{"formula": "KNbO3 (perovskite)", "case": "(111) film at -2% biaxial strain, space group R3m, pseudocubic axes a ≤ b ≤ c", "xc": "LDA", "remark": "not checked against measurements", "lattice constant a [angstrom]": 3.933, "lattice parameter b [angstrom]": 3.934, "cell length c [angstrom]": 3.934, "V_cell/Z [Å^3]": 60.82, "avg. ∠M–X–M (X = anion linking MX₆ octahedra) [°]": 173.9, "greatest deviation of any interaxial angle from 90° [°]": 1.4}
{"formula": "layered hexagonal GaN co-doped with 16.7 cat% Zn and 16.7 cat% Si, held flat", "case": "clamped to the wurtzite phase's (0001) plane at +2% biaxial strain, one quasi-random Ga32Zn8Si8N48 cell", "xc": "LDA", "remark": "not checked against measurements", "a [angstrom]": 3.186, "c-axis length [angstrom]": 4.768}
{"formula": "hexagonal AlN (layered, basal planes fixed flat) with site occupancies of 2.08% Ca (cation) and 2.08% O (anion)", "case": "stress-free, one quasi-random Al47CaN47O cell", "xc": "PBEsol", "remark": "not checked against measurements", "a [angstrom]": 3.311, "c-axis length [angstrom]": 4.168}
{"formula": "perovskite NaTaO3", "case": "(001) film at +2% biaxial strain, space group Amm2, pseudocubic axes a ≤ b", "xc": "LDA", "remark": "not checked against measurements; its symmetry isn't settled", "lattice constant a [angstrom]": 3.923, "lattice parameter b [angstrom]": 3.923, "cell length c [angstrom]": 3.818, "V_cell/Z [Å^3]": 58.78, "avg. ∠M–X–M (X = anion linking MX₆ octahedra) [°]": 158.6}
{"formula": "wurtzite AlN with Sr on 25% of the cation sites and Ge on 25% of the cation sites", "case": "stress-free, one quasi-random Al24Sr12Ge12N48 cell", "xc": "HSE06", "remark": "not checked against measurements", "a [angstrom]": 3.343, "c-axis length [angstrom]": 5.254}
{"formula": "rock salt GaN with Mg on 25% of the cation sites and W on 8.33% of the cation sites", "case": "stress-free, one quasi-random Ga32Mg12W4N48 cell", "xc": "r²SCAN+rVV10", "remark": "not checked against measurements", "a [angstrom]": 4.262}
{"formula": "layered hexagonal (held flat) GaN with Be on 12.5% of the cation sites and Ge on 12.5% of the cation sites", "case": "stress-free, one quasi-random Ga36Be6Ge6N48 cell", "xc": "r²SCAN+rVV10", "remark": "not checked against measurements", "a [angstrom]": 3.228, "c-axis length [angstrom]": 4.767}
{"formula": "Mg/W co-doped zinc-blende GaN (6.25% Mg and 2.08% W, as fractions of cation sites)", "case": "stress-free, one quasi-random Ga44Mg3WN48 cell", "xc": "PBEsol", "remark": "not checked against measurements", "a [angstrom]": 4.518}
{"formula": "layered hexagonal AlN co-doped with 16.7 cat% Zn and 16.7 cat% Si, held flat", "case": "clamped to the wurtzite phase's (0001) plane at +3% biaxial strain, one quasi-random Al32Zn8Si8N48 cell", "xc": "PBEsol", "remark": "not checked against measurements", "a [angstrom]": 3.198, "c-axis length [angstrom]": 4.358}
{"formula": "polar orthorhombic (Pca21) Hf0.5Zr0.5O2 with Ca on 3.12% of the cation sites and W on 3.12% of the cation sites", "case": "stress-free, one quasi-random Hf15Zr15CaWO64 cell", "xc": "r²SCAN+rVV10", "remark": "not checked against measurements", "a [angstrom]": 5.255, "lattice constant b [angstrom]": 5.043, "c-axis length [angstrom]": 5.070}
{"formula": "layered hexagonal (held flat) ZnO with Li on 16.7% of the cation sites and Ga on 16.7% of the cation sites", "case": "stress-free, one quasi-random Zn32Li8Ga8O48 cell", "xc": "PBEsol", "remark": "not checked against measurements", "a [angstrom]": 3.407, "c-axis length [angstrom]": 4.380}
{"formula": "hexagonal AlN (layered, basal planes fixed flat) with site occupancies of 8.33% Ti (cation) and 8.33% C (anion)", "case": "stress-free, one quasi-random Al44Ti4C4N44 cell", "xc": "PBEsol", "remark": "not checked against measurements", "a [angstrom]": 3.326, "c-axis length [angstrom]": 4.172}
{"formula": "Mg/Mo co-doped zinc-blende GaN (25% Mg and 8.33% Mo, as fractions of cation sites)", "case": "stress-free, one quasi-random Ga32Mg12Mo4N48 cell", "xc": "PBEsol", "remark": "not checked against measurements", "a [angstrom]": 4.573}
{"formula": "(Be, Si)-codoped GaN in the rocksalt structure (4.17% and 4.17% of cation sites, respectively)", "case": "stress-free, one quasi-random Ga44Be2Si2N48 cell", "xc": "r²SCAN", "remark": "not checked against measurements", "a [angstrom]": 4.205}
{"formula": "P1 Ru1 Ti1", "sg": "P-62m", "measured": "a = 6.325, c = 3.542 Å (ordered Fe2P type)", "xc": "PBEsol", "remark": "the lattice has imaginary phonons at 295 K in one or more functionals", "lattice constant a [angstrom]": 6.201, "unit cell dimension c [angstrom]": 3.6284}
{"formula": "layered hexagonal AlN co-doped with 16.7 cat% Mg and 16.7 cat% Hf, held flat", "case": "clamped to the wurtzite phase's (0001) plane at +3% biaxial strain, one quasi-random Al32Mg8Hf8N48 cell", "xc": "LDA", "remark": "not checked against measurements", "a [angstrom]": 3.315, "c-axis length [angstrom]": 4.324}
{"formula": "PbTiO3 (perovskite)", "case": "(110) film at 0% biaxial strain, space group P1, pseudocubic axes a ≤ b", "xc": "r²SCAN+rVV10", "remark": "not checked against measurements", "lattice constant a [angstrom]": 3.867, "lattice parameter b [angstrom]": 4.095, "cell length c [angstrom]": 3.986, "V_cell/Z [Å^3]": 63.12, "avg. ∠M–X–M (X = anion linking MX₆ octahedra) [°]": 167.1, "greatest deviation of any interaxial angle from 90° [°]": 0.2}
{"formula": "non-centrosymmetric orthorhombic Pca21 ZrO2 with Se on 3.12% of the anion positions", "case": "stress-free, Zr32O62Se2 cell", "xc": "r²SCAN", "remark": "not checked against measurements", "a [angstrom]": 5.324, "lattice constant b [angstrom]": 5.118, "c-axis length [angstrom]": 5.124}
{"formula": "Be/Si co-doped zinc-blende AlN (16.7% Be and 16.7% Si, as fractions of cation sites)", "case": "stress-free, one quasi-random Al32Be8Si8N48 cell", "xc": "r²SCAN+rVV10", "remark": "not checked against measurements", "a [angstrom]": 4.271}
{"formula": "layered hexagonal AlN co-doped with 8.33 cat% Mg and 8.33 cat% Hf, held flat", "case": "clamped to the wurtzite phase's (0001) plane at +2% biaxial strain, one quasi-random Al40Mg4Hf4N48 cell", "xc": "LDA", "remark": "not checked against measurements", "a [angstrom]": 3.218, "c-axis length [angstrom]": 4.323}
{"formula": "B/La co-doped zinc-blende AlN (8.33% B and 8.33% La, as fractions of cation sites)", "case": "stress-free, one quasi-random Al40B4La4N48 cell", "xc": "PBEsol", "remark": "not checked against measurements", "a [angstrom]": 4.422}
{"formula": "rutile-based superlattice of TiO2 and ZrO2 layered parallel to the (101) plane", "case": "2 and 2 cation planes in turn, stress-free, space group P21/c, the ideal rutile cell's axes", "xc": "PBEsol", "remark": "not checked against measurements", "lattice constant a [angstrom]": 4.720, "lattice parameter b [angstrom]": 4.729, "cell length c [angstrom]": 3.098, "V_cell/Z [Å^3]": 34.57, "greatest deviation of any interaxial angle from 90° [°]": 0.3}
{"formula": "layered hexagonal (held flat) ZnO with Li on 4.17% of the cation sites and Sc on 4.17% of the cation sites", "case": "stress-free, one quasi-random Zn44Li2Sc2O48 cell", "xc": "PBEsol", "remark": "not checked against measurements", "a [angstrom]": 3.416, "c-axis length [angstrom]": 4.479}
{"formula": "hexagonal Al0.67Sc0.33N (layered, basal planes fixed flat) with site occupancies of 2.08% Hf (cation) and 2.08% C (anion)", "case": "stress-free, one quasi-random Al31Sc16HfCN47 cell", "xc": "r²SCAN", "remark": "not checked against measurements", "a [angstrom]": 3.445, "c-axis length [angstrom]": 4.311}
{"formula": "perovskite-type SrTiO3 in which bismuth replaces 4 of the strontium atoms and scandium replaces 4 of the titanium atoms in 8 formula units", "case": "one quasi-random cell, stress-free, space group Cc, pseudocubic axes a ≤ b ≤ c", "xc": "PBEsol", "remark": "not checked against measurements", "lattice constant a [angstrom]": 3.967, "lattice parameter b [angstrom]": 3.998, "cell length c [angstrom]": 3.998, "V_cell/Z [Å^3]": 63.41, "avg. ∠M–X–M (X = anion linking MX₆ octahedra) [°]": 157.1, "greatest deviation of any interaxial angle from 90° [°]": 0.4}
{"formula": "Li/Sc co-doped zinc-blende ZnO (8.33% Li and 8.33% Sc, as fractions of cation sites)", "case": "stress-free, one quasi-random Zn40Li4Sc4O48 cell", "xc": "r²SCAN+rVV10", "remark": "not checked against measurements", "a [angstrom]": 4.548}
{"formula": "rutile TiO2 supercell (16 formula units) with 1 La and 1 V substituting for Ti atoms", "case": "lowest arrangement found, stress-free, space group P1, the ideal rutile cell's axes a ≤ b", "xc": "r²SCAN+rVV10", "remark": "not checked against measurements; the rutile cell is partly reconstructed; the rutile cell can't hold a distortion that may lower it", "lattice constant a [angstrom]": 4.630, "lattice parameter b [angstrom]": 4.633, "cell length c [angstrom]": 3.007, "V_cell/Z [Å^3]": 32.25, "greatest deviation of any interaxial angle from 90° [°]": 1.2}
{"formula": "rock-salt Zn0.67Mg0.33O doped with 4.17 at.% Be (cation basis)", "case": "stress-free, one quasi-random Zn30Mg16Be2O48 cell", "xc": "PBEsol", "remark": "not checked against measurements", "a [angstrom]": 4.243}
{"formula": "rock salt ZnO with In on 8.33% of the cation sites and compensating vacancies on 4.17% of the cation sites", "case": "stress-free, one quasi-random Zn42In4O48 cell", "xc": "PBEsol", "remark": "not checked against measurements", "a [angstrom]": 4.300}
{"formula": "polar orthorhombic (Pca21) Hf0.75Zr0.25O2 with Mg on 3.12% of the cation sites and compensating vacancies on 1.56% of the O sites", "case": "stress-free, one quasi-random Hf23Zr8MgO63 cell", "xc": "LDA", "remark": "not checked against measurements", "a [angstrom]": 5.181, "lattice constant b [angstrom]": 4.985, "c-axis length [angstrom]": 5.017}
{"formula": "NaCl-type AlN with calcium substituting for 6.25% of the cations and charge-balancing vacancies at 2.08% of the nitrogen positions", "case": "stress-free, one quasi-random Al45Ca3N47 cell", "xc": "r²SCAN", "remark": "not checked against measurements", "a [angstrom]": 4.106}
{"formula": "layered hexagonal AlN alloyed with Y (33.3% of the cation sublattice), flat layers imposed", "case": "clamped to the wurtzite phase's (0001) plane at -1% biaxial strain, one quasi-random Al32Y16N48 cell", "xc": "r²SCAN", "remark": "not checked against measurements", "a [angstrom]": 3.317, "c-axis length [angstrom]": 5.088}